DFT results

DFT-r2SCAN run on ilmenite-type ZnSnO3 [R-3], Ta substituting for Sn, 1 in 8 finished: lattice constant a = 5.317 Å, lattice constant c = 14.10 Å, mean distance from the doped site to its 6 nearest neighbours = 2.009 Å, change in volume per atom = 0.931 %